Calculated properties

Within HSE06 ΔSCF on r2SCAN+rVV10 geometries, a surface P atom (bonded to 3 In, and to Si of the adsorbate; 0.3 Å below the adsorbate-free surface's top heavy atom) beside the adsorbed product of the step SiMe3(NMe2) → SiMe3* + NMe2* on clean InP(110) (adsorbed at a surface density of 0.68 × 10¹⁴ per cm²) (remark: its lab check passed, but had no case like this; the product may have lower forms) is found to have a core-level P 2p3/2 binding energy (from the vacuum level of the adsorbate-free surface, calibrated to one measured line) of 133.59 eV and a core-level P 2p3/2 binding-energy shift (relative to the substrate's own line) of 0.25 eV.
A P atom (bonded to 3 Ru of the surface) of reacted PCl3 (split into P (on Ru) and 3 × Cl (on Ru)) on bare Ru(0001) (coverage 0.99 per nm²) was studied in RPBE ΔSCF on r2SCAN+rVV10 geometries (remark: its lab check passed, but had no case like this; other products may be lower), where its core-level P 2p3/2 binding energy (from the Fermi level, calibrated to one measured line) equals 128.26 eV.
A P atom (bonded to 3 Cl, and to Cu of the surface) of intact adsorbed PCl3 on bare Cu(111) surface (adsorbed at a surface density of 1.14 × 10¹⁴ per cm²) was studied in RPBE ΔSCF on r2SCAN+rVV10 geometries (remark: its lab check passed, but had no case like this; at best metastable, as a reacted form is lower), where its core-level P 2p3/2 binding energy (from the Fermi level, calibrated to one measured line) equals 132.22 eV.
Within PBEsol ΔSCF on r2SCAN+rVV10 geometries, a P atom (bonded to 5 F) of gaseous phosphorus pentafluoride (PF5) (single molecule in vacuum) is found to have a core-level P 2p3/2 binding energy (from the vacuum level, calibrated to one measured line) of 144.01 eV and a core-level P 2p3/2 binding-energy shift (relative to P bonded to 3 H in gaseous PH3) of 6.97 eV.